1. Nb (Im-3m), free-standing 0.66 nm thick (100) film, 4 atomic layers: PBEsol on rescaled r²SCAN geometries (remark: functionals differ widely on its moments) g(E_F), electronic density of states per atom at the Fermi level 1.84 states/(eV atom)
2. CoAl (cobalt aluminide) (Pm-3m), freestanding 1.27-nm-thick (100)-oriented thin film, 9-layer slab, Al-terminated on both sides: RPBE on rescaled PBEsol geometries g(E_F), electronic density of states per atom at the Fermi level 0.403 states/(eV atom)
3. TaC (tantalum carbide) (Fm-3m), random distribution of Ru on the Ta sublattice, concentration 24% on the tantalum sublattice, 12.0 per 100 sites overall: r²SCAN on PBEsol geometries g(E_F), electronic density of states per atom at the Fermi level 0.25 states/(eV atom)
4. Cu (copper) (Fm-3m), random distribution of Cl on the Cu sublattice, 2.9 defects per 100 lattice sites: LDA on PBEsol geometries g(E_F), electronic density of states per atom at the Fermi level 0.29 states/(eV atom)